MnNiP (P-62m), Se_P (next to 3 Mn and 6 Ni), dopant: Se, 16.7% by AM05 => density of electronic states g(E) within roughly 0.4 eV on either side of the Fermi level 0.707 states/eV per atom, spin polarization near the Fermi level -39.36 %, total magnetic moment per cell 13.21 Bohr magnetons, max. atomic spin moment ms 2.255 Bohr magnetons
Si9Sn5 (Cm), In_Sn (site 3 of 5), 1-in-15 replacement by DFT (LDA) => density of electronic states g(E) within roughly 0.4 eV on either side of the Fermi level 0.107 states/eV per atom
B4CoFe3 (Amm2) by DFT-r2SCAN => density of electronic states g(E) within roughly 0.4 eV on either side of the Fermi level 0.625 states/eV per atom, spin polarization near the Fermi level -37.65 %, max. atomic spin moment ms 1.797 Bohr magnetons
double perovskite Ba2MnMoO6, Rb_Ba, dopant: Rb, 25% by DFT (LDA) => density of electronic states g(E) within roughly 0.4 eV on either side of the Fermi level 0.209 states/eV per atom, spin polarization near the Fermi level 16.93 %, total magnetic moment per cell 8.271 Bohr magnetons, max. atomic spin moment ms 3.645 Bohr magnetons